First-principles data

Ge(111) surface with each top-layer Ge bonded to one H, after 2.4 O/nm² are adsorbed, 1.25 nm^2 surface supercell by HSE06//r²SCAN+rVV10 (remark: r2SCAN+rVV10 missed its lab check on level shifts) → E_VBM − E_vac for the upper half of the slab -4.90 eV, conduction band edge of the slab's upper half on the absolute (vacuum) scale -3.76 eV
a rearranged form of amorphous SiO2 with free OH, after adsorbing 2.8 HCl per nm², 1.45 nm² cell by r²SCAN+rVV10 (remark: a rebuilt layer, which a real surface needn't reach; one patch of a glass that a learned potential made) → E_VBM − E_vac for the upper half of the slab -8.51 eV, conduction band edge of the slab's upper half on the absolute (vacuum) scale -2.12 eV